DFT results

## Ir, substitutional platinum atom (Pt_Ir), substitution level 1/27
DFT (LDA) results
density of states within about 0.4 eV of the Fermi level: 0.946 states/eV per atom

## PdIn2 (I4/mcm)
DFT-PBEsol results
energy of formation: -0.42 eV/atom

## PtSbSe(110) surface (Pmn21, #31), film 9.6 angstroms in thickness
hybrid DFT (HSE06) results
work function: 4.77 eV

## NiAgCu2 (R-3m), (11-20) surface, 3.9 Å film
hybrid DFT (HSE06) results
remark: doubtful
work function: 4.15 eV

## PtS (P42/mmc), Sc substituting for Pt, 1 in 16
DFT-PBEsol results
substitution energy: -2.29 eV

## BeHg4Te5, (010) film, about 9 Å thick (on the ordered crystal's own axes), with S for the outermost Te
DFT (r2SCAN) results
computed smallest direct gap: 0.800 eV

## MgSrCs2Br6 (Fm-3m, #225), lanthanum-for-strontium substitution (La_Sr), doped with 25% lanthanum
DD-r2SCANH results
computed widest gap near the Fermi level: 4.847 eV
computed gap between filled and empty levels: 2.132 eV
net spin moment of the cell: 1 μB
largest spin moment on one atom: 0.484 μB

## Al5Mn (P-62m, #189), neutral oxygen in an interstitial position (O_i), calculated in a cell of 36 atoms
r2SCAN+rVV10 results
remark: doubtful: the moment doesn't fit the electron count, so bands are partly filled on this k-mesh
net spin moment of the cell: 1.517 μB
largest spin moment on one atom: 2.388 μB

## RuTi4(11-20) surface (R-3m, #166), film 4.4 angstroms in thickness
DFT (r2SCAN) results
computed band gap: 0.00 eV

## IrCrTiHf (I4/mmm, #139)
DFT-PBEsol results
net moment: 0.12 μB/atom

## ordered GeSe0.75Te0.25 (Pmn21, #31), antimony-for-tellurium substitution (Sb_Te), substitution level 1/4
hybrid DFT (HSE06) results
computed widest gap near the Fermi level: 0.720 eV
computed gap between filled and empty levels: 0.000 eV

## Mo2WSSe5 (Cm, #8), free-standing 2D crystal, 1-layer slab
r2SCAN+D3(BJ) results
computed band gap: 1.62 eV

## ordered In0.5Ga0.5As (Amm2, #38)
DFT-PBEsol results
volume: 21.1 Å³/atom

## KAsSe2 (Cc, #9), iodine-for-selenium substitution (I_Se) (site 2 of 4), substitution level 1/16
B1WC results
computed gap between filled and empty levels: 1.110 eV
net spin moment of the cell: 1 μB
largest spin moment on one atom: 0.229 μB

## Ti5Se4(001) surface (I4/m, #87), film 5.1 angstroms in thickness
r2SCAN+SOC results
density of states within about 0.2 eV of the Fermi level: 0.842 states/eV per atom

## Ni3Pd3FeMn2 (R32, #155)
DFT-PBEsol results
remark: not the ground state
energy of formation: 0.05 eV/atom